[rev-vdW-DF2] vdW bilayer with a MoSe2 lower layer and a WSSe upper layer (inner Se, central W, outer S) stacked AbA BaB, registry given bottom first, anions in caps, strained to a shared lattice constant a (remark: not checked against measurements): Ev vs. top-surface vacuum level = -5.890 eV, EC − E_vac,top = -4.753 eV
[r2SCAN+rVV10] a 5-layer stack of WSe2 in AbA BcB CaC BcB CaC stacking, sites lettered from the bottom, anions in capitals (remark: not checked against measurements): zone-center VBM energy with the top-side vacuum level set to zero = -5.091 eV, layer-projected weight of the valence band maximum (VBM) on layer 1 from the bottom = 3 %, layer-projected weight of the valence band maximum (VBM) on layer 2 from the bottom = 22 %, layer-projected weight of the valence band maximum (VBM) on layer 3 from the bottom = 42 %, layer-projected weight of the valence band maximum (VBM) on layer 4 from the bottom = 27 %, layer-projected weight of the valence band maximum (VBM) on layer 5 from the bottom = 6 %
[rev-vdW-DF2 with spin-orbit coupling] 5-layer stack of MoS2 in AbA CaC AbA BcB CaC stacking, anion positions in capital letters, lowest atomic plane first (remark: not checked against measurements): zone-center VBM energy with the top-side vacuum level set to zero = -5.619 eV, layer-projected weight of the valence band maximum (VBM) on layer 1 from the bottom = 1 %, layer-projected weight of the valence band maximum (VBM) on layer 2 from the bottom = 8 %, layer-projected weight of the valence band maximum (VBM) on layer 3 from the bottom = 28 %, layer-projected weight of the valence band maximum (VBM) on layer 4 from the bottom = 46 %, layer-projected weight of the valence band maximum (VBM) on layer 5 from the bottom = 18 %
[optB86b-vdW] few-layer MoSe2 (N = 4) stacked as AbA–BaB–AcA–CaC, anion positions in capital letters, lowest atomic plane first (remark: not checked against measurements): Ev vs. top-surface vacuum level = -5.230 eV, EC − E_vac,top = -4.277 eV
[rev-vdW-DF2 with spin-orbit coupling] bilayer PtS2 stacked AbC AcB with one layer rotated in plane by 180°, with +2% biaxial strain applied, stacking notation starts at the bottom, capitals mark anions (remark: not checked against measurements): valence band edge Ev relative to the upper vacuum level (at fractional position 0.25 along the line from Γ to K) = -5.937 eV, layer-projected weight of the valence band maximum (VBM) on layer 1 from the bottom = 56 %, layer-projected weight of the valence band maximum (VBM) on layer 2 from the bottom = 44 %, conduction band minimum (CBM) relative to the top-side vacuum level, at 0.50 of the way from Γ to M = -4.999 eV, CBM weight on layer 1 from the bottom = 37 %, CBM weight on layer 2 from the bottom = 63 %
[r2SCAN+rVV10] an SnS-type monolayer of SnTe, at -1% biaxial strain, relaxed from a polar start (remark: not checked against measurements): valence band maximum relative to the vacuum above (at 0.80 of the way from Γ to X) = -4.046 eV, CBM energy at 0.83 of the distance from Γ to Y, referenced to the top-surface vacuum level = -3.307 eV
[HSE06 on r2SCAN+rVV10 geometries] AbA BcB stacking state of parallel-aligned bilayer H-MoTe2, anion positions in capital letters, lowest atomic plane first (remark: not checked against measurements): VB edge position at K relative to E_vac on the upper side = -5.205 eV, layer-projected weight of the valence band maximum (VBM) on layer 1 from the bottom = 1 %, layer-projected weight of the valence band maximum (VBM) on layer 2 from the bottom = 99 %, conduction band minimum at K relative to the top vacuum level = -3.738 eV, CBM weight on layer 1 from the bottom = 100 %, CBM weight on layer 2 from the bottom = 0.00 %
[GGA-PBEsol] single-layer Ga2Se3 with an α-In2Se3-type structure, εxx = εyy = -1%, geometry optimized from a polar structure, bottom metal CN = 4, top metal CN = 6 (remark: not checked against measurements): Ev vs. top-surface vacuum level = -5.930 eV, EC − E_vac,top = -4.864 eV
[r2SCAN+rVV10] AbBcA BaCcB-stacked α-In2Se3 bilayer with the fourfold-coordinated sides facing outward, at 0.5 GPa vertical pressure, sites listed from the bottom up, capitals for anions (remark: not checked against measurements; a layer's own planes slip at some shifts, so it may keep its form only by symmetry): valence band edge relative to the vacuum level above the top surface (at 0.30 of the distance from Γ to M) = -5.277 eV, layer-projected weight of the valence band maximum (VBM) on layer 1 from the bottom = 56 %, layer-projected weight of the valence band maximum (VBM) on layer 2 from the bottom = 44 %, CBM energy at the Γ point referenced to the top-surface vacuum level = -4.264 eV, CBM weight on layer 1 from the bottom = 48 %, CBM weight on layer 2 from the bottom = 52 %
[rev-vdW-DF2 with spin-orbit coupling] parallel bilayer of GaS on H-MoTe2 in AbA CaaC stacking, registry given bottom first, anions in caps, strained to a shared lattice constant a (remark: not checked against measurements): VB edge position at K relative to E_vac on the upper side = -4.968 eV, layer-projected weight of the valence band maximum (VBM) on layer 1 from the bottom = 100 %, layer-projected weight of the valence band maximum (VBM) on layer 2 from the bottom = 0.00 %, conduction band minimum at K relative to the top vacuum level = -4.058 eV, CBM weight on layer 1 from the bottom = 99 %, CBM weight on layer 2 from the bottom = 1 %
[DFT-LDA] AbA-BcB-stacked bilayer of Janus WSSe (S-W-Se, bottom to top) on WSe2, registry given bottom first, anions in caps, strained to a shared lattice constant a (remark: not checked against measurements): Ev vs. top-surface vacuum level = -4.675 eV, EC − E_vac,top = -3.633 eV
[HSE06 on r2SCAN+rVV10 geometries] polar AbA BcB configuration of parallel bilayer WS2, at 0.5 GPa vertical pressure, sites listed from the bottom up, capitals for anions (remark: not checked against measurements): zone-center VBM energy with the top-side vacuum level set to zero = -5.728 eV, layer-projected weight of the valence band maximum (VBM) on layer 1 from the bottom = 47 %, layer-projected weight of the valence band maximum (VBM) on layer 2 from the bottom = 53 %, conduction band minimum at K relative to the top vacuum level = -3.868 eV, CBM weight on layer 1 from the bottom = 100 %, CBM weight on layer 2 from the bottom = 0.00 %